We ran SevenNet-0+D3(BJ) (machine-learned potential) on C substituting for N (next to 3 Al and 3 Sc) in Sc2AlN3 (space group P-3m1) (1 in 12) and found that its substitutional energy is 3.3 eV.
When a Bi-on-W substitution (next to 6 S) in W2S3Se (space group #156) (substitution level 1/8) is calculated with r2SCAN+rVV10 (remark: doubtful: it includes the strain energy of another functional's geometry), the substitutional energy is 6.0 eV.
When an Al-on-Si substitution (site 3 of 4) in Si6C5Ge (space group #25) (substitution level 1/24) is calculated with DFT-PBEsol, the substitutional energy is 0.1 eV.
We ran DFT-PBE on a Mg-on-Li substitution in NiLiO2 (space group #141) (substitution level 1/8) and found that its substitutional energy is -1.6 eV.
We ran PBE+D3(BJ) on a Ge-on-As substitution in InAlAsBi (space group #160) (substitution level 1/7) (remark: doubtful: it includes the strain energy of another functional's geometry) and found that its substitutional energy is 1.0 eV.
We ran r2SCAN+rVV10 on a Zr-on-Sn substitution in SnTiS3Se (space group #156) (substitution level 1/4) (remark: doubtful: it includes the strain energy of another functional's geometry) and found that its substitutional energy is -3.1 eV.
When a C-on-N substitution (site 4 of 4) in α-Si3N4 (substitution level 1/16) is calculated with r2SCAN+D3(BJ) (remark: doubtful: it includes the strain energy of another functional's geometry), the substitutional energy is 4.0 eV.
When Sn substituting for Si (site 5 of 7) in MoCoNi3Si7 (space group R3m) (1 in 21) is calculated with DFT-r2SCAN, the substitutional energy is 1.3 eV.